First-principles data

* ZrAuCuNi3 in R3m: PBEsol+DMFT largest local d moment surviving at long times in the paramagnet 0.075 μB, largest unscreened (instantaneous) d-shell local moment 1.001 μB, mass enhancement m*/m 1.357
* Sc2Te3 in P-1, neutral Te vacancy (5-fold site), 30-atom cell: r²SCAN (remark: doubtful: the moment doesn't fit the electron count, so bands are partly filled on this k-mesh) net magnetic moment of the simulation cell (spin only) 1.167 μB, largest local magnetic moment (spin contribution) 0.152 μB